First-principles data

When the defect pair of chlorine and off-center fluorine, each replacing one molybdenum atom, in Mo [Im-3m, No. 229] (108-atom host supercell) is calculated with PBEsol on rescaled r²SCAN geometries (remark: not checked against measurements; may include binding to the vacancy beside F; the two sharing one site, which wasn't tried, may be lower; the interaction reaches far, so further shells and periodic images may matter; only an order of magnitude, with no vibrational entropy), the base-10 logarithm of the mass-action constant for pair formation at 100 °C (dilute solution, concentrations per host atom) is 20.8 and the base-10 logarithm of the mass-action constant for pair formation at 400 °C (dilute solution, concentrations per host atom) is 11.4.